First-principles data

compound; space group; functional; wavelength (dip in reflectance) [nm]; reflectance (dip in reflectance) [%]
cubic Mg2Y; Fd-3m, No. 227; r²SCAN; 610; 43
tetragonal GaZnCuCo; P4mm, No. 99; r²SCAN; 540; 45
orthorhombic Ru2WV3; Cmmm, No. 65; r²SCAN; 660; 60
LaYSc2Se4; P2/m; r²SCAN; 420; 7